| crystal | case | theory | remark | result |
|---|---|---|---|---|
| H in place of one Ni atom in the top plane of the ferromagnetic Ni(100) surface | H sits at the side of the vacancy, whose formation is included | r2SCAN+rVV10 on rescaled rev-vdW-DF2 geometries | the same calculation in rev-vdW-DF2 missed its lab check on pure metals | E<sub>f</sub>(H_Ni) with μ_H = ½ E(H<sub>2</sub>, g) and μ_Ni from ferromagnetic bulk Ni 0.00 eV; impurity segregation energy, E(this site) − E(same site type 5.2 Å deep) -1.41 eV |
| H in place of one Ru atom 4.2 Å below the Al/Ru-terminated RuAl(110) surface | H sits at the side of the vacancy, whose formation is included | RPBE on rescaled rev-vdW-DF2 geometries | the same calculation in rev-vdW-DF2 missed its lab check on pure metals | E<sub>f</sub>(H_Ru) with μ_H = ½ E(H<sub>2</sub>, g) and μ_Ru from bulk Ru 1.63 eV |